wurtzite-type Al₀.₇₅Sc₀.₂₅N with boron substituted on 12.5% of the cation sites, stress-free, one quasi-random Al30Sc12B6N48 cell, lowest unconstrained path found for polarization reversal in 48 formula units; HSE06 on r²SCAN+rVV10 geometries; calculated band gap (at the transition state) 3.43 eV
copper (space group Fm-3m), freestanding 2.32-nm-thick (100)-oriented thin film, 13 atomic layers, 300 K, current along [011]; RPBE on rescaled r²SCAN geometries (remark: not checked against measurements); ballistic Landauer conductance per width 33.9 G₀/nm; conductance per unit cross-section in the ballistic limit 1.10 ×10¹⁵ S/m²; ballistic conductance per unit area relative to bulk 0.984; conductivity ratio σ/σ_bulk assuming equal, constant relaxation times 0.944
unsupported (001) nanosheet comprising 6 cationic layers of m-HfO₂ (P21/c), 2×1 cell, bare, doped with 1 Si for Hf per 53 Å² cell, dopants in the middle layers; LDA on r²SCAN+rVV10 geometries (remark: not checked against measurements); energy of solution of silicon from α-cristobalite, releasing monoclinic HfO₂ 1.493 eV per Si; absolute difference in vacuum-level step between the doped and undoped films 0.11 eV
interstitial O in non-crystalline InGaZnO₄, at a site where it rests at charge 0 as a peroxide ion, with O bonded to Ga at 1.88 Å, Zn at 2.07 Å, and O bonded to Zn at 2.00 Å, Zn at 2.22 Å; DFT-r2SCAN (remark: a learned potential made the glass; not checked against measurements, and a related check on crystals missed; a single hole may be bound too weakly; one site in one model); (0/1−) CTL below the CBM 0.64 eV; (0/1−) CTL above the VBM 0.80 eV
reaction Ni(tmeda)Cl2* → Ni(CH3N(CH3)CH2CHN(CH3)CH3)Cl2* + H* on Al/Ni-terminated NiAl(110), tmeda: tetramethylethylenediamine; optB88-vdW//rev-vdW-DF2 (remark: the same calculation in rev-vdW-DF2 missed its lab check); forward activation barrier from the adsorbed reactant 2.28 eV; apparent activation energy relative to the gas-phase reactant 0.51 eV
hydroxylated α-quartz SiO₂(0001) (9.7 geminal silanols/nm²), ordered monolayer of the aminosilane C10H17NSi (O-H* + R-SiMe2(NMe2) → O-SiMe2R* + HNMe2, R = phenyl), 2.44 molecules per nm², 2 per cell; rev-vdW-DF2 (remark: this kind of calculation missed its lab check; such changes were mostly too negative); ΔΦ (vacuum level shift, no band bending) -1.00 eV
clean NiSi(010) (Pnma setting, b the shortest axis), reaction Ru(tmm)(CO)3 → Ru(tmm)(CO)2* + CO* (Ru(tmm)(CO)3 = tricarbonyl(trimethylenemethane)ruthenium) at a full inhibitor layer of (dimethylamino)trimethylsilane (bound by SiMe3(NMe2) → SiC5H14N* + ½ H2; 0.9 per nm²), 1.13 nm² cell, gas at 10 Pa; transition-state theory on rev-vdW-DF2//r²SCAN+rVV10 (remark: not checked against measurements; the product can fall back, so it assumes a further step that takes 1 s; the slab has a lower form; with estimated vibrations); log10(net TOF / s⁻¹) at 150 °C, without competing reactions 3.4; log10(net TOF / s⁻¹) at 250 °C, without competing reactions -0.1; log10(net TOF / s⁻¹) at 350 °C, without competing reactions -2.6
CHCHC(O)CHCC(a) → CCHC(O)CHCC(a) + H(a) on the Rh(211) facet; harmonic transition-state theory on optB88-vdW//rev-vdW-DF2 (remark: the same calculation in rev-vdW-DF2 missed its lab check on barriers); log10 of the forward rate constant in s⁻¹ at 200 °C 7.1; log10 of the forward rate constant in s⁻¹ at 300 °C 8.1; log10 of the forward rate constant in s⁻¹ at 400 °C 8.8; lg(k_rev/s⁻¹) at 300 °C, site-normalised, unit coverages 5.0
gas-phase dissociative electron attachment e⁻ + NiCl2(NMe3) → NiCl2⁻ + NMe3; r²SCAN-D4//ωB97X-D3(BJ) (remark: not checked against measurements); Eth (thermochemical, 0 K) -1.27 eV
surface-bound Al(CH₃)₂F on aluminum-terminated RuAl(100); optB88-vdW//rev-vdW-DF2 (remark: the same calculation in rev-vdW-DF2 missed its lab check on binding energies); harmonic Gibbs free energy of adsorption at 10 Pa and 200 °C -0.48 eV; harmonic Gibbs free energy of adsorption at 10 Pa and 300 °C -0.19 eV; harmonic Gibbs free energy of adsorption at 10 Pa and 400 °C 0.10 eV
N₂ as a molecular interstitial in an amorphous oxide with cation composition In:Zn = 2:1, at a site beside a void where it rests at charge 0 as an N2 molecule, with N bonded to no metal, and N bonded to no metal, Fermi level at the conduction band minimum, against N2 gas; HISS (remark: a learned potential made the glass; not checked against measurements; without dispersion; one site in one model; includes a lasting rearrangement of the glass); defect formation energy E^f[X^q] for q = 0 1.84 eV
hexagonal La2O3 (space group P-3m1), Mn on La's site, net spin 3 μB at charge +1 and 4 μB at charge 0, in a metastable form at charge +1; DD-r²SCAN (remark: one charge is never the lowest (negative U); may be a broken-symmetry spin state; the host also self-traps holes; from an extrapolated curve; such barriers missed their lab check, and real ones can be far lower); classical h⁺ capture barrier (CCD curve crossing, q_initial = 0) 0.01 eV
zinc blende GeSi (space group F-43m), antimony incorporated on the germanium sublattice; HSE06 + a hydrogenic model with r²SCAN's band mass (remark: this method missed its lab check); (1+/0) CTL above the VBM 1.07 eV; (1+/0) CTL below the CBM 0.02 eV
H-terminated Si(111) with one H per top-layer Si atom, etch step (*Si)SiCl3 + Cl2(g) → *SiCl + SiCl4(g) (Cl2 breaking the last Si-Si back bond), 1.15 nm² cell; r²SCAN+rVV10; Si-Cl distance at the transition state (a bond that the reaction forms, shorter of two) 2.76 Å; Si-Cl distance at the transition state (a bond that the reaction forms, longer of two) 4.18 Å; Cl-Cl distance at the transition state, a bond that the reaction breaks 2.21 angstrom; Si-Si distance at the transition state, a bond that the reaction breaks 2.62 angstrom; ν_imag of the transition state (lower bound) 86 cm⁻¹
the reaction Ir(MeCp)(chd)(g) + 3/4 HCHO(g) → Ir(s) + cyclo[C(CH2)CHCHCHCH](g) + C6H6(g) + 3/4 CH4(g) + 3/4 H2O(g), chd: 1,3-cyclohexadiene; r²SCAN+rVV10//rev-vdW-DF2 (remark: this method missed its lab check, putting depositions too far uphill); ΔE_elec of reaction -1.05 eV; ΔG_rxn (200 °C, each gas at 1 bar) -2.41 eV; ΔG_rxn (300 °C, each gas at 1 bar) -2.68 eV; ΔG_rxn (400 °C, each gas at 1 bar) -2.94 eV
adsorbed H₂ on a bare β-Ga₂O₃ (010) surface, coverage 0.73 per nm², reacted: split into H (on Ga) and H (on O), 1 H-H bond opened; HSE06-D3//r²SCAN+rVV10 (remark: the surface is metastable, as it has a lower form; other products may be lower); reactive adsorption energy from the gas (negative if exothermic) -1.10 eV
gas-phase reaction AlCpCl2 → AlCl2 + Cp; PBE0-D3(BJ) (remark: not checked against measurements); ΔHr(T = 298 K) 331.5 kJ/mol; ΔrS at 298 K, 1 bar 182 J/(mol K)
vacancy on an O site in a stack of m-HfO₂(001) with Ti₃AlC(001) electrodes on both sides, 4.9 Å from the electrode's outer plane at interface 2, in the monoclinic HfO2, at a site bonded to 3 Hf, 7.5×10¹³ per cm²; DFT-HSE06 (remark: one site in one model; includes a false magnetism of the electrode; not checked against measurements); formation energy at the metal gate Fermi level, chemical potential from O₂ molecules 6.49 eV; O scavenging energy, site to electrode interstitial (negative if favorable) 2.50 eV; gettering energy of this site's O at pre-existing C vacancies in the electrode (negative = favorable) 1.23 eV; energy to move O from this site to the nearer interface (negative if favorable) 1.18 eV
outward O diffusion step at the IrAl(110) surface terminated by Al and Ir, 2.0 O atoms/nm², from its most stable site 2.15 to 4.3 Å deep to that up to 2.15 Å deep; r²SCAN+rVV10 + harmonic transition-state theory on rescaled rev-vdW-DF2 geometries and vibrations (remark: not checked against measurements; a whole plane shifted sideways, so it may depend on the slab's size); base-10 logarithm of the rate constant in s⁻¹ at 200 °C 5.6; base-10 logarithm of the rate constant in s⁻¹ at 300 °C 6.9; base-10 logarithm of the rate constant in s⁻¹ at 400 °C 7.8
amorphous InGaZnO_x (In/Ga/Zn molar ratio 2/1/1), In atom (bonded to 6 O; 2.87 Å from the defect) at interstitial H (charge +1; as a hydroxyl; nearest metals In at 2.6 Å, Ga at 2.6 Å, In at 2.7 Å, Ga at 2.8 Å and In at 2.8 Å); HSE06 on r²SCAN geometries (remark: such values missed their lab check, which had only other elements; a learned potential made the glass); ¹¹⁵In C_Q -389 MHz
wurtzite-type Ga₀.₇₅Sc₀.₂₅N with gadolinium substituted on 2.08% of the cation sites, stress-free, one quasi-random Ga35Sc12GdN48 cell; r²SCAN+rVV10; effective coordination number of N 3.9; mean interatomic distance from N to its bonded neighbors 1.983 angstrom
initially clean w-ZnO(10-10) with 8.9 × 10¹⁴ adsorbed H atoms/cm², reaction 1/2 H2(g) → H(surface), 1.34 nm² cell; rev-vdW-DF2//r²SCAN+rVV10 (remark: not checked against measurements); avg. reaction energy, zero to current coverage -0.27 eV; ΔEr averaged over the coverage interval starting at 6.0 nm⁻² and ending at this coverage -0.36 eV
unsupported (001) nanosheet comprising 6 cationic layers of m-ZrO₂ (P21/c), with 2 NH3 taken up on each face per 27 Å² cell; r²SCAN+rVV10 (remark: not checked against measurements); ⟨q_Bader⟩ of cations in cation layer 1 (surface layer = 1, average of both faces) 2.63 e; ⟨q_Bader⟩ of cations in cation layer 2 (surface layer = 1, average of both faces) 2.67 e; ⟨q_Bader⟩ of cations in cation layer 3 (surface layer = 1, average of both faces) 2.67 e
reaction tmeda* → CH3N(CH3)CH2CHN(CH3)CH3* + H* on Ni(111), tmeda: tetramethylethylenediamine; rev-vdW-DF2 (remark: this method missed its lab check); forward activation barrier from the adsorbed reactant 0.57 eV; apparent activation energy relative to the gas-phase reactant -1.01 eV
the gas-phase dissociative ionization e⁻ + SeMe(SiH3) → Se(SiH3)⁺ + CH3 + 2 e⁻; PBE0-D3(BJ)//ωB97X-D3(BJ) (remark: not checked against measurements); Eth (thermochemical, 0 K) 11.70 eV
copper cluster containing 4 atoms, supported on cobalt(0001), lowest heaped or upright form; RPBE; shortest Cu-Cu distance in the cluster 2.45 angstrom; shortest distance to a surface Co atom 2.49 angstrom; net Bader charge of the cluster 0.01 e; net spin magnetisation of the cluster by Hirshfeld partitioning 0.0 μB; metal–support adhesion energy of the whole cluster, with the free cluster held in its adsorbed shape (positive if bound) 5.79 eV
monoclinic HfO2 (space group P21/c), vacancy of Hf, charge -3, spin 1/2, about C1 symmetry, nucleus: Hf with 7 O at 2.05 to 2.25 Å, 4.05 Å from the atom with the most spin; DFT-HSE06 (remark: this charge is never the stable one; the isotropic part lacks core polarization); ¹⁷⁷Hf principal hyperfine coupling constant (smallest in magnitude) 9.03 MHz; ¹⁷⁷Hf HFC principal value Aii (second largest in magnitude) 9.16 MHz; ¹⁷⁷Hf HFC principal value Aii (greatest in magnitude) 16.5 MHz
hcp-Zr (21-33) twin GB; DFT-r2SCAN (remark: may depend on the cell's size); minimum Zr-Zr internuclear distance 2.92 angstrom
tetragonal (P42/nmc) ZrO2 with Co on 9.38% of the cation sites and compensating vacancies on 4.69% of the O sites, stress-free, one quasi-random Zr29Co3O61 cell; DFT-HSE06 (remark: the same calculation in r2SCAN+rVV10 missed its lab check; the tetragonal cell is distorted, and is tetragonal only on average); one third of the trace of the static dielectric tensor at fixed strain 33.5; smallest principal component of the clamped static dielectric tensor 21.5; intermediate principal component of the static permittivity tensor (clamped) 33.9; ε_max^S (static, largest principal value) 45.2
B-doped silica glass with B/Si = 4/15 (simulated as Si₃₀B₈O₇₂), one H2 molecule, at one cell's lowest site, centred 2.98 Å from the nearest atom of the undisturbed glass, closest contact H to O 2.68 Å; r²SCAN on r²SCAN+rVV10 geometries (remark: not checked against measurements; the glass is a bond-switching model); energy of solution from the gas phase (negative if energetically favourable) -0.04 eV
gas-phase reaction [Ba(OH)2]2 → 2 Ba(OH)2; ωB97M(2)//PBE0-D3(BJ) (remark: not checked against measurements); 298 K dissociation enthalpy 217.4 kJ/mol
Co(acac)2 adsorbed on Co/Si-terminated CoSi(100) precovered with 15.4 Si per nm², 1.56 nm² cell, acac: acetylacetonate; optB88-vdW//rev-vdW-DF2 (remark: the same calculation in rev-vdW-DF2 missed its lab check on clean surfaces; the surface itself rearranges; the layer is metastable); adsorption energy E_ads (negative = bound) -2.51 eV; adsorption energy difference from the bare surface (positive if weaker) 0.52 eV